1. ZnSiAsBi in R3m: WC (remark: doubtful: it includes the strain energy of another functional's geometry) formation enthalpy 0.05 eV/atom
2. Sn$_{3}$S$_{2}$Se$_{4}$ in Cm, 2D slab, 1 ML: PBE+D3(BJ) formation enthalpy -0.32 eV/atom
3. ordered In$_{0.4}$Ga$_{0.2}$Al$_{0.4}$As in R3m: PET-MAD-S 1.6 (machine-learned potential) formation enthalpy -0.46 eV/atom
4. Sc$_{3}$RuIr$_{2}$P$_{3}$ (scandium ruthenium iridium phosphide) in Amm2: vdW-DF-C09 (remark: doubtful: it includes the strain energy of another functional's geometry) formation enthalpy -1.27 eV/atom
5. ordered SnSe$_{0.75}$S$_{1.25}$ in Cm: PBE+D3(BJ) formation enthalpy -0.48 eV/atom
6. Ag-Au-Ni-Sn compound AgAuNi$_{4}$Sn$_{4}$ in Pm: MACE-MPA-0 (machine-learned potential) formation enthalpy -0.17 eV/atom
7. Ti2SiGe in C2/m: LDA formation enthalpy -0.57 eV/atom
8. CdGeN$_{2}$ in P3m1: WC (remark: doubtful: it includes the strain energy of another functional's geometry) formation enthalpy 0.12 eV/atom
9. Nb-Sn-Pb compound Nb$_{6}$SnPb in Pm$\bar{3}$: PBEsol formation enthalpy -0.08 eV/atom
10. Li2BaGa2 in I4/mmm: WC (remark: doubtful: it includes the strain energy of another functional's geometry) formation enthalpy -0.35 eV/atom
11. B20 NiSi: optB86b-vdW (remark: doubtful: it includes the strain energy of another functional's geometry) formation enthalpy -0.39 eV/atom [expt.: NiSi (Pnma): formation enthalpy -20.6 kcal/mol (298 K)]
12. SnGeO4 in P21/c: TPSS (remark: doubtful: it includes the strain energy of another functional's geometry) formation enthalpy -1.72 eV/atom